Computed values

Task: estimate the phonons alone in r2SCAN, at 300 K result for CaZn₅ (space group P6/mmm, No. 191).
Answer: r2SCAN electron mean free path at 300 K 10.9 nm

Task: estimate the r²SCAN result for Au₃Sn (space group I4/mmm, No. 139).
Answer: magnetization M 0.0 Bohr magnetons per atom

Q: What does r²SCAN give for ScTi₂N₂ (space group Immm, No. 71)?
A: The E_f is -1.7 eV per atom.

Q: What does r2SCAN+rVV10, for the best-conducting or the mean polarisation give for AgMg₃Se₄ (space group I-42m, No. 121) (remark: above a zero of ε1 at 1.23 eV that is too damped to count)?
A: The lowest plasmon energy ħω_p (highest-conductivity or averaged polarization) is 14.75 eV.

Task: estimate the HSE result for La₃AlO₆ (space group Cmc2₁, No. 36).
Answer: calculated minimum direct band gap 5.87 eV and calculated Eg^SOC 5.82 eV

Task: estimate the r2SCAN+U result for CaMn2SnO6 (space group P21).
Answer: calculated density 5.52 g/cc and energy above the lowest-energy combination of other phases 97 meV per atom

Q: What does r2SCAN+U give for spinel CdCr2O4 (space group Fd-3m)?
A: The largest local moment is 2.49 μ_B, the Js is 0.87 T and the E(lowest non-FM order) − E(FM) is 2 meV per magnetic atom.

Task: estimate the r2SCAN, with independent particles result for fcc nickel.
Answer: film extinction coefficient at 193 nm 2.22 and n_film(193 nm) 1.35